Simulation summary

Formula; Symmetry; System; Method; Remark; Result
hexagonal pentatitanium trisilicide; P63/mcm; Ni diffusing by the vacancy mechanism, substitutional on the Ti site, paired with V_Ti; PBEsol on r2SCAN geometries; "not checked against measurements; a lower electronic state may exist; activation energies built on it missed their lab check"; "migration energy along [001] 2.49 eV; highest saddle-point energy for solute jumps, relative to the most stable solute–vacancy pair 1.82 eV"
a-InGaZnO4 slab with 6.9 surface OH per nm²; -; "reaction HfCl4 → HfCl3* + Cl* at a full inhibitor layer of butanethiol (bound by BuSH + OH* → C4H9S* + H2O; 5.2 per nm²), less one molecule per cell,, supercell area 1.16 nm², p_gas = 10 Pa"; transition-state theory on rev-vdW-DF2//r2SCAN+rVV10; "not checked against measurements; from a constrained structure, not a true saddle; one patch of a glass that a learned potential made; the slab has a lower form; the top may be a constrained point on the way into the layer; with estimated vibrations"; "Arrhenius activation energy for reaction from the adsorbed state (250 °C) 0.63 eV; log10 of the forward rate constant from the adsorbed state (s⁻¹) at 250 °C 8.6; log10 of the reverse rate constant in s⁻¹ at 250 °C -1.4; log10 of the reaction probability per impingement at T = 250 °C -4.2"
H interstitial in amorphous In-Ga-Zn-O (In:Ga:Zn = 1:3:2); -; S5 (168-atom structural model); DD-PBE0; "a learned potential made the glass; not checked against measurements"; "(+1/-1) transition level below the conduction band minimum (most stable site for each charge state, hydride only for charge -1) -0.24 eV; (+1/-1) charge transition level below the conduction band minimum, between the most stable site of each charge state -0.11 eV"
4H-SiC substrate with its polar faces covered by nitrided SiO2; -; "interstitial H (charge +1; 1.6 Å into the amorphous SiO2 from the interface at the Si face (0001) of 4H-SiC; nearest its centre are H at 0.0 Å, C at 1.1 Å and H at 1.8 Å) in a stack"; PBEsol on HSE06 geometries; "atoms' shifts narrowly missed their lab check; one small model of the interface"; "initial-state C 1s BE with the defect minus that without it, for one atom 1.1 Å from the defect center -0.14 eV; initial-state O 1s BE with the defect minus that without it, for one atom 2.3 Å from the defect center 0.30 eV; initial-state O 1s BE with the defect minus that without it, for one atom 2.7 Å from the defect center 0.32 eV; initial-state Si 2p core-level shift (CLS) in binding energy due to the defect for a single atom at 2.7 Å from its centre (lower in value of 2 inequivalent sites there) 0.45 eV; defect-induced Si 2p BE shift without final-state effects (one atom 2.7 Å from the defect center, higher signed value of the 2 site types there) 0.52 eV; initial-state Si 2p BE with the defect minus that without it, for one atom 3.1 Å from the defect center 0.33 eV"
gaseous W(CO)4(NH3); -; name: amminetetracarbonyltungsten; ωB97X-D3(BJ); -; "min. W-C distance (centre to ligand) 1.933 Å; maximum W–C distance (central atom to ligand) 2.043 Å; W–N separation 2.317 Å; smallest carbon–tungsten–carbon angle 87 degrees; θ_max(C–W–C) 171 degrees; smallest C–W–N bond angle 94 degrees"
bare (0001) surface of α-Al2O3; -; ordered monolayer of the phosphonic acid C2H7O3P (R-PO(OH)2 → RPO3H* + H*, R = ethyl, H* on a surface anion), packing density 2.56 molecules/nm², 1 per supercell; BEEF-vdW on rev-vdW-DF2 geometries; "not checked against measurements; protons moved, so the layer isn't quite the equation's product; includes a rearrangement of the surface"; SAM formation energy per molecule vs the unfunctionalized surface and gas-phase precursor (negative if exothermic) -4.18 eV
amorphous InGaZnO_x (In/Ga/Zn molar ratio 5/1/3); -; "O atom (bonded to 3 In and 1 Zn; 2.56 Å from the defect) at an O vacancy holding one H (charge -1; as H on metal; the missing O was bonded to 2 In, 1 Ga and 1 Zn; nearest metals In at 1.8 Å, In at 1.9 Å, In at 2.7 Å, In at 3.3 Å and Ga at 3.6 Å)"; r²SCAN; "such values missed their lab check; a learned potential made the glass; it may ionize in a larger cell; metals trap two of the electrons, and in HSE06 such forms are almost never as stable as charge +1"; "¹⁷O quadrupole coupling constant (C_Q) -1.52 MHz; electric field gradient asymmetry parameter 0.89"
gas-phase dissociation SiMeCl3 → SiMeCl2 + Cl; -; -; ωB97M-V//ωB97X-D3(BJ); not checked against measurements; bond dissociation energy at 0 K 4.88 eV
a-SiO2 slab with 4.1 surface OH per nm²; -; "reaction O-H* + MoO2Cl2 → O-MoO2Cl* + HCl at a full inhibitor layer of benzotriazole (bound by benzotriazole + OH* → C6H4N3* + H2O; 2.1 per nm²), less one molecule per cell,, 1.45 nm² supercell"; r2SCAN+rVV10; "one patch of a glass that a learned potential made; the reference layer relaxed to a lower form; the slab has a lower form"; "QTAIM charge of the reacting Mo atom at the transition state 2.57 e; QTAIM charge of the reacting Cl atom at the transition state -0.56 e"
β-Si3N4(0001) with 6.0 NH2/nm² and 6.0 NH/nm²; -; band of the antisymmetric N-H stretch of weakly hydrogen-bonded NH2 bonded to Si (3 modes per cell) at the reacting site before the step N-H* + Si(nPr)Cl3 → N-Si(nPr)Cl2* + HCl, cell area 1.5 nm²; GGA-PBEsol; not checked against measurements; IIR per cell (E ⊥ surface) 23 km/mol
hexagonal SiC (4H, P6₃mc) with 1.0×10²¹ Ge atoms/cm³ occupying 2.08% of the C positions; -; ordered array of neutral impurities on quasi-cubic (k) sites, 4 nearest-neighbor Si, pure host's r2SCAN lattice, local symmetry 3m, spin-orbit coupling neglected; r²SCAN; "not checked against measurements; another form is close in energy, and other methods may prefer it"; "dopant-induced energy shift of the lowest-lying state split from the valence-band edge -0.298 eV; spectral weight carried by the lowest component of the split valence band maximum 42 %; energy of the second-lowest VBM-derived level in the doped crystal relative to the undoped VBM 0.330 eV; second-lowest-sublevel spectral weight of the split valence band edge Ev 54 %"
the reaction Mo(PhEt)* + O* → Mo* + cyclo[C(CH2CH3)(O)CHCHCHCHCH]* on Mo(110); -; PhEt: ethylbenzene; harmonic transition-state theory on r2SCAN+rVV10//rev-vdW-DF2; "the same calculation in rev-vdW-DF2 missed its lab check on barriers; the saddle is only one stage's, and another may be higher; the barrier may be far too high, as the path may not begin at the reactant's lowest pose; DFT didn't follow the whole path"; "log10 of the forward rate constant in s⁻¹ at 200 °C, per site at unit coverages -20.2; log10 of the forward rate constant in s⁻¹ at 300 °C, per site at unit coverages -14.5; log10 of the forward rate constant in s⁻¹ at 400 °C, per site at unit coverages -10.5; log₁₀(k_−1/s⁻¹), reverse step, per site with θ = 1 for each reacting adsorbate, T = 300 °C 2.7"
amorphous hydrogenated silicon carbonitride (a-SiCN:H) containing 39 at.% hydrogen (Si36N22C28H54 model); -; reaction Si-CH3 + CH3OH → Si-OCH3 + CH4 of one molecule with one Si-CH3 bond, bond with min. ETS among those tested; PBE0-D3(BJ) on r2SCAN+rVV10 geometries; "barely checked against measurements; the glass is a bond-switching model; probably about 0.2 eV too low, to judge by coupled cluster on molecules"; ETS − E(lowest state of the molecule beside the bond) 1.76 eV
H/Ge(001)-(2×1); -; "reaction GeH4(g) + H* → GeH3* + H2(g) (exchange with a surface group; the molecule's Ge atom gives one of its own H atoms to the leaving group, and takes the surface's) at a surface Ge atom, 2.56 nm² surface cell"; transition-state theory on r2SCAN+rVV10; "not checked against measurements; a lower path may exist"; "common logarithm of the barrier-crossing frequency per free site, in s⁻¹, from the gas at 1 Torr and 300 °C -11.6; common logarithm of the barrier-crossing frequency per free site, in s⁻¹, from the gas at 1 Torr and 400 °C -9.2; common logarithm of the barrier-crossing frequency per free site, in s⁻¹, from the gas at 1 Torr and 500 °C -7.3; log10 k (s⁻¹) for barrier crossing from the adsorbed state, 300 °C -3.9; log10 k (s⁻¹) for barrier crossing from the adsorbed state, 400 °C -1.3"
CH2CHCHO adsorbed on Cu(111); -; -; rev-vdW-DF2; this method missed its lab check on binding energies; "adsorption free energy in the harmonic approximation at 200 °C and 10 Pa 0.52 eV; adsorption free energy in the harmonic approximation at 300 °C and 10 Pa 0.79 eV; adsorption free energy in the harmonic approximation at 400 °C and 10 Pa 1.06 eV"
the gas-phase dissociative electron attachment e⁻ + AlH3(CO) → AlH3⁻ + CO; -; -; PBE0-D3(BJ)//ωB97X-D3(BJ); not checked against measurements; thermodynamic energy threshold E_thr at 0 K 0.03 eV